When *CH3CH(CH3)OH → *CH3CH(CH3)O + *H on (CH3)3CN*-precovered Mo(110), 2.9 (CH3)3CN* nm⁻² (1.75 nm² cell) is calculated with harmonic transition-state theory on rev-vdW-DF2 (remark: this method missed its lab check on clean surfaces' barriers; any barrier to entering the layer is left out; may be too fast, as any rise to the separated fragments isn't counted), the log10 of the unblocked reaction probability per gas-surface encounter at 300 °C (no blocking by the layer) is -1.5.